Simulation summary

r2SCAN+rVV10 with PBEsol's Born charges and ε∞ gives Ruddlesden-Popper-type Sr$_3$Zr$_2$O$_7$ (stress-free, space group Cmc21, the ideal Ruddlesden-Popper cell's axes a ≤ b, single domain at 0 K and fixed strain) (remark: not checked against measurements) a lowest principal static dielectric constant of 18.2, an intermediate principal static dielectric constant of 26.9 and a static dielectric constant ε$_s$ (largest principal component) of 35.1.

CCSD(T)//ωB97X-D3(BJ) gives gaseous MoSF2 (name: difluorosulfidomolybdenum) (remark: not checked against measurements) a first adiabatic ionization energy of 8.92 eV, an EA (vertical) of 1.84 eV and an adiabatic electron affinity EA_ad of 2.10 eV.